We ran r2SCAN meta-GGA on TaWSi4 [Cmmm] and found that its density of states within about 0.4 eV of the Fermi energy is 0.234 states/eV per atom.
When a free-standing 2D crystal of CoCl2 [P-3m1] (3-layer stack) is calculated with DFT-LDA, the maximum local spin moment is 2.403 Bohr magnetons.
We ran DFT (PBE) on MoCr2Ge6 [C222] and found that its formation enthalpy is 0.02 eV per atom.
We ran DFT (PBEsol) on RbSn2P3O12 [R-3] and found that its calculated maximum bandgap in the neighbourhood of the Fermi energy is 3.637 eV and its calculated occupied-unoccupied gap is 3.637 eV.